First-principles data

r2SCAN on r2SCAN+rVV10 geometries run on bare Ru(0001) slab, C atom (bonded to H, O and 2 C) of intact adsorbed AlMe2(OiPr), 0.99 nm⁻² coverage (remark: at best metastable, as a reacted form is lower) finished: Bader atomic charge q(C) in the electronic ground state = 0.54 e, atoms-in-molecules (AIM) charge on C with the core vacancy present and its charge counted = -0.55 e, Bader electrons gained by the adsorbate upon core-hole creation (overestimates the charge transfer) = 0.50
r2SCAN on r2SCAN+rVV10 geometries run on fluorinated (-111) surface of monoclinic HfO2 with 18.3 F atoms per nm², C atom (bonded to H and 2 C; one of 5 alike) of intact adsorbed aniline, 0.76 nm⁻² coverage (remark: the surface is metastable, as it has a lower form; a bond of the surface opens) finished: Bader atomic charge q(C) in the electronic ground state = -0.04 e, atoms-in-molecules (AIM) charge on C with the core vacancy present and its charge counted = -1.24 e, Bader electrons gained by the adsorbate upon core-hole creation (overestimates the charge transfer) = 0.10, highest minus lowest initial-state C 1s core-level shift (CLS) among like atoms = 0.29 eV